r2SCAN+rVV10 run on cubic TiC (100)/cubic CaO (100) interface finished: shortest interfacial contact distance = 2.00 angstrom, interfacial dipole shift = 1.98 eV